r2SCAN+D3(BJ)-ATM gives a (1 1 0) slab of K₂NaAlF₆ (dipotassium sodium hexafluoroaluminate) in Fm3̄m, no. 225 (11.5 Å thick layer) a surface energy of 0.69 J/m².

PBE predicts that the (110) surface of TiTaAl2 in Pmmm (9.3 Å film) has a work function of 4.49 eV.

PBEsol predicts that ordered In₀.₈Ga₀.₂P in R3m, no. 160 has a volume of 24.3 Å³ per atom.

LDA predicts that a (001)-oriented slab of Au (gold) (ca. 10 Å thick, outermost gold exchanged for platinum) (remark: doubtful) has a density of states within about 0.2 eV of the Fermi level of 0.977 states/eV per atom.

PBEsol gives In₃PAs₂(112̄0) in P3m1, no. 156 (8.5 Å thick layer) an electron affinity of 4.05 eV.

When CdSe (P63mc) is measured, the bulk modulus is 53.2 GPa (ultrasonics). PBE predicts that cubic cadmium selenide in F4̄3m, no. 216 has a bulk modulus of 46 GPa.

PBEsol gives Al substituting for Ge (Al_{Ge}) in KAgGeF₆ in F4̄3m, no. 216 (1-in-4 replacement) a net spin moment of the cell of 0.999 μB and a largest spin moment on one atom of 0.203 μB.

PET-OMat-S (machine-learned potential) gives a neutral Mg vacancy in ilmenite-type MgSnO3 in R-3 (40-atom cell, from the pure elements) a defect formation energy of 8.90 eV.

MS2 predicts that TiVSi₄(0 0 1) in P2/c, no. 13 (8.7 Å thick layer) (remark: doubtful: it includes the strain energy of another functional's geometry) has a surface energy of 2.06 J/m².

PBE gives Al₈As₂PN₅ in P1, no. 1 (near configuration) (remark: doubtful) an interaction energy of the pair (negative for attraction) of 0.008 eV.

PBE predicts that W substituting for Ta (W_{Ta}) (site 1 of 2) in TaNb₂N₃ in Cm, no. 8 (16.7% W substitution) has a lattice constant a of 10.71 Å, a lattice constant b of 2.911 Å, a lattice constant c of 8.727 Å, a mean distance from the doped site to its 6 nearest neighbours of 2.208 Å and a change in volume per atom of -0.366 %.

PBE+D3(BJ) predicts that HfSSe in C2/m, no. 12 has a theoretical smallest direct gap of 0.430 eV.

PBE gives PdNiGe₂(1 0 0) in Pmn2₁, no. 31 (5.3 Å thick layer) a surface energy of 1.10 J/m².

PET-OMAD-S (machine-learned potential) predicts that vacancy-ordered double perovskite rubidium hexachloropalladate(1 1 1) in Fm3̄m, no. 225 (11.4 Å thick layer) has a surface energy of 0.07 J/m².

LAK gives a 2D form of Bi₄Sb₂Te₄S₅ (remark: doubtful: it includes the strain energy of another functional's geometry) an energy of mixing from Bi4Sb2Te9 and Bi4Sb2S9 as such sheets of 37.69 meV/atom.

r2SCAN gives SnPb₂SeTe₂(112̄0) in P3̄m1, no. 164 (6.6 Å thick layer) a mean distance to the nearest neighbour of 3.039 Å, a distance between the film's outermost nuclei of 4.410 Å and a shortest distance between two atoms of 2.945 Å.